HSE06 gives Fr2NaLiTe2 [#115] a volume per atom of 39.4 A^3/atom.

r2SCAN gives GaAl2As3 [#156] (+3.6% (0001) biaxial strain, out-of-plane dimension fixed) (remark: doubtful: two programs disagree under PBEsol) an E_strained − E_unstrained of 31.85 meV per atom.

When PbS (Fm-3m) is measured, the refractive index is 3.88 (at 413.3 nm). mBJ gives PbS [#63] a threshold energy for strong absorption (10 per micrometer) of 2.306 eV, a reflectance R at λ = 589 nm of 36.26 %, a RI at 589 nm of 4.018, a RI at 193 nm of 1.148 and a k at 193 nm of 1.946.

r2SCAN predicts that Co2Cu2In2BiSb [#1] (P1 ordering, 67% unlike pairs) has a N(E) within ~0.4 eV of E_F of 0.541 states/eV per atom and a ΔE relative to the Pm configuration of -2.210 meV per atom.